Computed values

| crystal | symmetry | case | theory | remark | result |
|---|---|---|---|---|---|
| orthorhombic ScNiO3 | Pnma | - | r2SCAN | doubtful: the cells may be in different spin or electronic states, so their differences needn't come from the stated change | V/N 9.5 A^3/atom |
| tetragonal MgGeTe2 | P4/mmm | - | PBEsol | - | bulk modulus 54 GPa |
| cubic NbFe4Rh | F-43m | moments aligned ↑↑↓↓ | PBEsol+SOC | - | computed bandgap energy 0.00 eV |
| monoclinic Ba4Zn2PNAs2 | Pm | -0.5% equibiaxial strain in (001) | r2SCAN | - | length of lattice vector a 7.309 Å; unit-cell edge length b 4.272 Å; lattice parameter c 9.602 Å; mass per unit volume 5.059 g/cc; mean nearest-neighbor separation 2.498 Å; minimum first-shell distance around N 1.918 Å |